{"formula": "RbAuTeSe2", "sg": "C2/c", "case": "on the lattice of CsAuTeSe2", "xc": "OFR2", "computed smallest direct gap [eV]": 1.255}
{"formula": "Cr2CN", "sg": "Ama2", "xc": "GGA-PBEsol", "density of states within about 0.4 eV of the Fermi level [states/eV per atom]": 0.504, "energy relative to the P-6m2 order [meV/atom]": 8.654}